DD-PBE0 on HSE06 geometries gives Ge replacing Si neighboring Ge replacing Si in alpha-quartz SiO2 [No. 154] (-1 charge state, S = 1/2, symmetry close to C1) (remark: this charge is never the stable one) a N↑ − N↓ summed over all Ge atoms of 0.44 electrons, a N↑ − N↓ summed over all O atoms of 0.54 electrons and a N↑ − N↓ summed over all Si atoms of 0.01 electrons.
DD-PBE0 on HSE06 geometries predicts that an interstitial H atom neighboring an interstitial O atom in zincblende SiGe (ordered alloy, q = 0, S = 1/2, near-Cs symmetry) (remark: this charge is never the stable one) has a N↑ − N↓ summed over all Ge atoms of 0.63 electrons, a N↑ − N↓ summed over all H atoms of 0.01 electrons, a N↑ − N↓ summed over all O atoms of 0.04 electrons and a N↑ − N↓ summed over all Si atoms of 0.32 electrons.
DD-PBE0 on HSE06 geometries predicts that the Ge vacancy in tetragonal GeO2 (-3 charge state, S = 1/2, symmetry close to C1) has a N↑ − N↓ summed over all Ge atoms of -0.02 electrons and a N↑ − N↓ summed over all O atoms of 1.02 electrons.
r²SCAN on HSE06 geometries gives a Ge substitutional neighboring a Si self-interstitial in Si (spin-1/2 center with charge -1, near-Cs symmetry) (remark: probably depends on the cell's size; sensitive to the k-mesh) a N↑ − N↓ summed over all Ge atoms of 0.12 electrons and a N↑ − N↓ summed over all Si atoms of 0.88 electrons.
hybrid DFT (HSE06) gives Ge replacing Zr in monoclinic ZrO2 (-1 charge state, S = 1/2, symmetry close to C1) (remark: this charge is never the stable one) a N↑ − N↓ summed over all Ge atoms of 0.49 electrons, a N↑ − N↓ summed over all O atoms of 0.46 electrons and a N↑ − N↓ summed over all Zr atoms of 0.05 electrons.